DFT results

When a Zn atom (bonded to 5 O at 1.95 to 2.45 Å) in amorphous 4:2:3 indium-gallium-zinc oxide (sample 3, generated by quenching, no defect introduced) is calculated with LAK on r2SCAN geometries (remark: such values missed their lab check; a learned potential made the glass), the quadrupole coupling C_Q of ⁶⁷Zn is 16.7 MHz.

When a Zn atom (bonded to 4 O at 1.89 to 2.13 Å) in amorphous 1:1:4 indium-gallium-zinc oxide (sample 1, generated by quenching, no defect introduced) is calculated with HSE06 on r2SCAN geometries (remark: such values missed their lab check; a learned potential made the glass; the sign means little, as η is near 1), the quadrupole coupling C_Q of ⁶⁷Zn is -24.8 MHz.

We ran LAK on r2SCAN geometries on a Zn atom (bonded to 5 O; 2.30 Å from the defect) at interstitial H (charge -1; as a hydroxyl; nearest metals Zn at 2.3 Å, Ga at 2.3 Å, In at 2.5 Å, Ga at 2.8 Å and In at 2.8 Å) in amorphous phase of InGaZnO4 (3 K/ps quench) (remark: such values missed their lab check; a learned potential made the glass; it may ionize in a larger cell; metals trap two of the electrons, and in HSE06 such forms are almost never as stable as charge +1) and found that its quadrupole coupling C_Q of ⁶⁷Zn is -26.4 MHz.

We ran HSE06 on r2SCAN geometries on a Zn atom (bonded to 5 O; 3.05 Å from the defect) at interstitial H (charge +1; as a hydroxyl; nearest metals Zn at 2.2 Å, Zn at 2.3 Å, In at 2.7 Å, In at 2.8 Å and Zn at 2.9 Å) in amorphous In-Zn oxide (In:Zn = 1:3) (remark: such values missed their lab check; a learned potential made the glass; the sign means little, as η is near 1) and found that its quadrupole coupling C_Q of ⁶⁷Zn is 28.0 MHz.

When a Zn atom (bonded to 4 O at 1.94 to 2.11 Å) in amorphous In-Ga-Zn oxide (In:Ga:Zn = 5:1:3) (defect-free, quenched sample 3) is calculated with LAK on r2SCAN geometries (remark: such values missed their lab check; a learned potential made the glass), the quadrupole coupling C_Q of ⁶⁷Zn is 14.9 MHz.

We ran HSE06 on r2SCAN geometries on a Zn atom (bonded to 4 O; 3.77 Å from the defect) at an O vacancy holding one H (charge +1; as H on metal; the missing O was bonded to 2 Ga and 2 Zn; nearest metals Ga at 1.8 Å, Ga at 2.3 Å, Zn at 2.3 Å, Zn at 2.5 Å and Zn at 3.2 Å) in amorphous 1:3:6 indium-gallium-zinc oxide (remark: such values missed their lab check; a learned potential made the glass) and found that its quadrupole coupling C_Q of ⁶⁷Zn is 22.9 MHz.

When a Zn atom (bonded to 4 O; 3.71 Å from the defect) at an O vacancy holding two H (charge +2; as one H on metal and a hydroxyl; the missing O was bonded to 1 In, 2 Ga and 1 Zn; nearest metals Ga at 1.7 Å, Ga at 2.2 Å, In at 2.4 Å, Zn at 2.5 Å and Zn at 3.6 Å) in amorphous 1:2:1 indium-gallium-zinc oxide is calculated with LAK on r2SCAN geometries (remark: such values missed their lab check; a learned potential made the glass), the quadrupole coupling C_Q of ⁶⁷Zn is 17.6 MHz.

We ran LAK on r2SCAN geometries on a Zn atom (bonded to 4 O; 3.26 Å from the defect) at an O vacancy (charge +2; the missing O was bonded to 2 In and 2 Zn; nearest metals In at 2.0 Å, Zn at 2.4 Å, In at 2.5 Å, Zn at 3.2 Å and Zn at 3.3 Å) in amorphous In-Ga-Zn oxide (In:Ga:Zn = 1:1:2) (remark: such values missed their lab check; a learned potential made the glass; includes a lasting rearrangement of the glass) and found that its quadrupole coupling C_Q of ⁶⁷Zn is -26.7 MHz.